Computed values

underdense amorphous InGaZnO<sub>4</sub> of density 5.53 g/cm³, Ga atom (neighbours O at 1.84, 1.88 and 1.88 Å; H at 1.58 Å; nearest metal Zn at 2.91 Å; 1.58 Å from the defect) at an O vacancy holding two H (charge 0; as two H on metals; the missing O was bonded to 1 In and 2 Ga; nearest metals Ga at 1.6 Å, In at 2.2 Å, Ga at 2.5 Å, Zn at 2.9 Å and Ga at 3.6 Å) by HSE06 on r²SCAN geometries (remark: such values missed their lab check; a learned potential made the glass) => ⁷¹Ga QCC (C_Q) -19.1 MHz, quadrupole asymmetry parameter η 0.84